DFT results

With optB88-vdW, we obtain for Ba2Sr2PBr5 in No. 71 (remark: doubtful) a directional harmonic mean hole mass ⟨1/mh*⟩⁻¹ of 0.915 m_e.
Calculations on a tellurium substitutional on arsenic (TeAs) (site 3 of 3) in Sc6PAs5 in No. 12 (1 out of 20) with DFT (PBEsol) yield a density of states within about 0.4 eV of the Fermi energy of 0.159 states/eV per atom.
With r2SCAN meta-GGA, we obtain for a neutral titanium-on-sodium antisite (TiNa) in NaLaTi2O6 in No. 146 (40-atom cell, μi = μi(pure element)) an energy of formation of 0.54 eV.
With PET-MAD-S 1.6 (machine-learned potential), we obtain for a bismuth substitutional on tantalum (BiTa) (next to 2 Mo, 2 Ta and 4 W) in Ta3W3Mo2 in No. 38 (1 out of 12) a substitution energy E_sub of 2.80 eV.
Calculations on a neutral Zr-on-Ni antisite in ZrNi4Ga in F-43m (24-atom cell, from the pure elements) with r2SCAN meta-GGA yield an energy of formation of 1.32 eV.
Calculations on a neutral selenium-on-sulfur antisite (SeS) (site 4 of 6) in TaMoS3Se in No. 156 (36-atom host supercell) with r2SCAN+D3(BJ)-ATM+SOC yield a density of states within about 0.4 eV of the Fermi energy of 0.337 states/eV per atom.
Calculations on VMo4Ge3(101) in No. 140 (t_film = 6.5 Å) with r2SCAN meta-GGA yield a surface energy per unit area of 1.96 J/m2.
With r2SCAN+D3(BJ)-ATM, we obtain for the (100) surface of CaCuSn in P4/nmm (6.7 Å film) a work function Φ of 3.60 eV.
Calculations on NbVRh2In in I4mm with OFR2 (remark: doubtful: the average over energy may be far from the value at the Fermi level itself, and can even change the other way) yield a density of states within about 0.4 eV of the Fermi energy of 0.794 states/eV per atom.
Calculations on the (11-20) surface of MgHg3SeTe3 in R3m (11.3 Å film) with DFT (PBEsol) yield a calculated minimum direct energy gap of 0.658 eV.
Calculations on a neutral bismuth vacancy defect (VBi) (site 1 of 2) in BaBiO3 in No. 146 (30-atom cell, μi = μi(pure element)) with DFT (PBEsol) yield an energy of formation of 6.45 eV.
With MACE-MPA-0+D3(BJ) (machine-learned potential), we obtain for Ga substituting for Zn in BaLa2ZnO5 in I4/mcm (1 in 4) a substitution energy E_sub of -0.76 eV.
With DFT (PBEsol), we obtain for a neutral Ti-on-Zn antisite in B2 TiZn in Pm-3m (32-atom cell, Zn-rich) (remark: doubtful) an energy of formation of 1.34 eV.
With PBEsol+DMFT, we obtain for Au substituting for Mg in MgV2O4 in I41/amd (1 in 4) (remark: not the ground state) a maximum PM-phase persistent d-shell moment of 1.906 μB and an instantaneous d-shell moment (maximum over sites) of 2.142 μB.
Calculations on a neutral arsenic vacancy defect (VAs) (next to 2 Nb, 3 P and 1 Ta) in Ta2Nb2As5P3 in No. 8 (36-atom cell, μi = μi(pure element)) with PET-MAD-S 1.6 (machine-learned potential) yield an energy of formation of 2.38 eV.
With PBEsol+D3, we obtain for an arsenic substitutional on sulfur (AsS) in BaAl2S2Se2 in No. 66 (1 out of 8) a total spin moment per cell of 1 μB and a maximum spin magnetic moment on a single atom of 0.623 μB.
Calculations on Lu substituting for Ba in Ba2RuN2 in I4/mmm (1 in 10) with WC (remark: doubtful: it includes the strain energy of another functional's geometry) yield a substitution energy E_sub of -0.45 eV.
With optB88-vdW, we obtain for a neutral carbon interstitial (C_i) in Ba2MgPd4Sb3 in No. 115 (30-atom cell, μi = μi(pure element)) (remark: doubtful: it includes the strain energy of another functional's geometry) an energy of formation of 3.26 eV.
Calculations on a neutral rhodium vacancy defect (VRh) in CaRhCu4 in No. 216 (24-atom cell, μi = μi(pure element)) with DFT (PBEsol) yield an energy of formation of 0.94 eV.
Calculations on a neutral oxygen vacancy defect (VO) in NaCl-type CeO (32-atom simulation cell, Ce-rich chemical potentials) with DFT (PBEsol) yield an energy of formation of 0.99 eV.
With HSEsol, we obtain for ScSeS(110) in No. 12 (t_film = 14.5 Å) (remark: doubtful: it includes the strain energy of another functional's geometry) a surface energy per unit area of 0.83 J/m2.
Calculations on HfZrNbS6 in No. 149 with vdW-DF3-opt2 (remark: doubtful: it includes the strain energy of another functional's geometry) yield an E_form of -1.51 eV per atom.
Calculations on Bi substituting for Ta in HfZrTaSe6 in P3m1 (1 in 4) with r2SCAN+D3(BJ) yield a cell parameter a of 3.747 angstrom, a c lattice constant of 18.48 angstrom, a mean dopant–neighbour distance over the 6 closest atoms of 2.813 angstrom and a lattice volume change on a per-atom basis of 3.315 %.
Calculations on Hf2AlN MAX phase(11-20) in No. 194 (t_film = 7.9 Å) with r2SCAN meta-GGA yield an average nearest-neighbour interatomic distance of 2.300 angstrom, a height difference between the highest and lowest nuclei in the film of 6.377 angstrom and a shortest interatomic distance of 2.082 angstrom.